Crystal & Space group & System & Theory & Remark & Result \\
\hline
CrMoAs2 & Pmc21 & - & PBEsol+DMFT & - & largest persistent d-electron local moment in the paramagnet 0.847 Bohr magnetons; maximum equal-time d-shell moment 2.163 Bohr magnetons; m*/m_band 1.573 \\
Co8Al & I4/mmm & (001) face, slab thickness = 7.0 Å & PBEsol+DMFT & - & largest persistent d-electron local moment in the paramagnet 1.424 Bohr magnetons; maximum equal-time d-shell moment 1.803 Bohr magnetons; m*/m_band 3.744 \\
Y2RuFe3 & P63/mmc & substitutional Zr impurity at the Y site, 25% Zr doping & PBEsol+DMFT & - & largest persistent d-electron local moment in the paramagnet 1.179 Bohr magnetons; maximum equal-time d-shell moment 2.117 Bohr magnetons \\
CsMnBiCl6 & P312 & - & PBEsol+DMFT & - & largest persistent d-electron local moment in the paramagnet 4.872 Bohr magnetons; maximum equal-time d-shell moment 4.885 Bohr magnetons \\
Sc3Zr3MnSb2 & P-62m & - & PBEsol+DMFT & - & largest persistent d-electron local moment in the paramagnet 1.087 Bohr magnetons; maximum equal-time d-shell moment 2.307 Bohr magnetons \\
Ag2V3S6Te & P-62m & (10-10) face, slab thickness = 4.7 Å & PBEsol+DMFT & - & largest persistent d-electron local moment in the paramagnet 0.363 Bohr magnetons; maximum equal-time d-shell moment 1.806 Bohr magnetons; m*/m_band 1.285 \\
W2MnB2 & P4/mbm & neutral interstitial B, 30-atom host supercell & PBEsol+DMFT & not the ground state & largest persistent d-electron local moment in the paramagnet 1.682 Bohr magnetons; maximum equal-time d-shell moment 2.385 Bohr magnetons \\
Ni5GeAs2 & Immm & - & PBEsol+DMFT & - & largest persistent d-electron local moment in the paramagnet 0.070 Bohr magnetons; maximum equal-time d-shell moment 0.999 Bohr magnetons; m*/m_band 1.307 \\